Formula & Space group & System & Functional & Remark & Result \\
\hline
orthorhombic SrCu & Cmcm, No. 63 & - & DFT (LDA) & - & density of states within about 0.2 eV of the Fermi level 0.554 states/eV per atom; mean Fermi velocity 5.481 10⁵ m/s \\
trigonal ZrPt₂Se₆ & P3̄m1, No. 164 & - & rVV10 & - & density of states within about 0.2 eV of the Fermi level 0.144 states/eV per atom; shear modulus (Hill average) 27.30 GPa; Young's modulus (Hill average) 68.21 GPa; elastic constant C11 134.3 GPa; elastic constant C12 39.64 GPa; elastic constant C13 23.34 GPa \\
orthorhombic Ta₃Ru & Immm, No. 71 & - & optB86b-vdW & - & density of states within about 0.2 eV of the Fermi level 0.564 states/eV per atom; mean Fermi velocity 4.998 10⁵ m/s \\
orthorhombic HfNbPd₄ & Pmmm, No. 47 & - & DFT (LDA) & - & density of states within about 0.2 eV of the Fermi level 0.475 states/eV per atom \\
orthorhombic Ta₂NbSi & Ama2, No. 40 & +1% biaxial strain in the (010) plane & DFT (r2SCAN) & - & density of states within about 0.2 eV of the Fermi level 0.983 states/eV per atom; energy relative to the unstrained cell 2.662 meV/atom; mean in-plane stress, positive in tension 2.904 GPa \\
orthorhombic PtNO₂F₆ & Cmmm, No. 65 & - & TM & - & density of states within about 0.2 eV of the Fermi level 0.622 states/eV per atom; spin polarisation near the Fermi level -85.38 %; largest spin moment on one atom 0.474 μB \\
trigonal Sc₃N₂ & P3̄m1, No. 164 & +1.5% biaxial strain in the (0001) plane & WC & - & density of states within about 0.2 eV of the Fermi level 0.325 states/eV per atom \\
Nb2TiC3 & Immm & - & DFT (PBEsol) & - & density of states within about 0.2 eV of the Fermi level 0.328 states/eV per atom; shear modulus (Hill average) 214.7 GPa; Young's modulus (Hill average) 521.4 GPa; Drude plasma energy (mean over directions) 6.187 eV; resistivity times mean free path, ρλ (mean over directions) 9.042 10⁻¹⁶ Ω m²; Poisson's ratio (Hill average) 0.214 \\
trigonal SnGe₃C₂ & P3m1, No. 156 & at 5 GPa & M06-SX & - & density of states within about 0.2 eV of the Fermi level 0.106 states/eV per atom \\
hexagonal La₃AuAl₃Si₂ & P6̄2m, No. 189 & - & LAK & - & density of states within about 0.2 eV of the Fermi level 0.448 states/eV per atom \\
AgCuAl2 & R3m & - & revTPSS & - & density of states within about 0.2 eV of the Fermi level 0.363 states/eV per atom \\
tetragonal Cu₃AsTe₄ & I4̄2m, No. 121 & +1% uniaxial strain along [100] & DFT (LDA) & - & density of states within about 0.2 eV of the Fermi level 0.444 states/eV per atom \\
rhombohedral VSn₂S₆ & R3̄, No. 148 & - & HSE06+D3(BJ) & - & density of states within about 0.2 eV of the Fermi level 0.247 states/eV per atom \\
AuNi5Sn2 & I4/mmm & - & MS0 & doubtful: the average over energy may be far from the value at the Fermi level itself, and can even change the other way & density of states within about 0.2 eV of the Fermi level 0.512 states/eV per atom \\
ScTaP2 & R-3m & - & DFT (LDA) & - & density of states within about 0.2 eV of the Fermi level 0.356 states/eV per atom; mean Fermi velocity 5.376 10⁵ m/s \\
hexagonal TiCoGe & P6₃/mmc, No. 194 & - & HISS & doubtful: a missing or small moment may come from starting with too little spin, or none & density of states within about 0.2 eV of the Fermi level 0.399 states/eV per atom \\